DFT results

Task: estimate the DFT (PBEsol) result for Pd_Si in A15 Nb3Si (space group Pm-3n, #223) (1 in 8).
Answer: density of states within about 0.4 eV of the Fermi level 1.015 states/eV per atom

Q: What does r2SCAN meta-GGA give for the (110) Ni3Cu surface (space group P4/mmm, #123) (8.7 Å film)?
A: The surface energy is 2.39 J/m².

Q: What does r2SCAN meta-GGA give for neutral As_In (site 2 of 3) in In3Al3P2As4 (space group P3m1, #156) (48-atom cell, from the pure elements)?
A: The formation energy is 1.97 eV.

Task: estimate the r2SCAN meta-GGA result for the (11-20) surface of Pb2SnSTe2 (space group P-3m1) (8.8 Å film).
Answer: electron affinity 3.58 eV

Q: What does OFR2 give for Ti2Co4Al3 (space group P-3m1, #164)?
A: The density of states within about 0.4 eV of the Fermi level is 0.552 states/eV per atom, the spin polarisation near the Fermi level is 25.68 % and the largest spin moment on one atom is 0.751 μB.

Q: What does DFT-LDA give for the (101) surface of Ta2NbO6 (space group P42/mnm) (8.6 Å film)?
A: The calculated smallest direct gap is 0.226 eV.

Q: What does r2SCAN meta-GGA give for the (11-20) ZrNbW2N4 surface (space group P-6m2, #187) (7.3 Å film)?
A: The mean distance to the nearest neighbour is 2.084 Å, the distance between the film's outermost nuclei is 6.140 Å and the shortest distance between two atoms is 1.993 Å.

Task: estimate the r²SCAN+SOC result for MoPd5CuAg (space group Fmm2, #42) (remark: doubtful: it includes the strain energy of another functional's geometry).
Answer: energy of mixing from MoPd5Ag2 and MoPd5Cu2 in the I4/mmm structure 20.18 meV/atom

Task: estimate the HSE12 result for the (001) surface of Sc2W2C3 (space group C2/m) (15.5 Å film) (remark: doubtful: it includes the strain energy of another functional's geometry).
Answer: surface energy 2.47 J/m²

Task: estimate the HISS result for the (10-10) ScPd2AgGa2 surface (space group P-3m1, #164) (7.6 Å film).
Answer: density of states within about 0.2 eV of the Fermi level 0.457 states/eV per atom

Task: estimate the DFT (PBEsol) result for Cd8S6TeSe (space group Pm).
Answer: volume 26.1 Å³ per atom

Q: What does r2SCAN meta-GGA give for the (110) SrGa2Al surface (space group Pnma, #62) (9.1 Å film)?
A: The mean distance to the nearest neighbour is 2.710 Å, the distance between the film's outermost nuclei is 8.599 Å and the shortest distance between two atoms is 2.473 Å.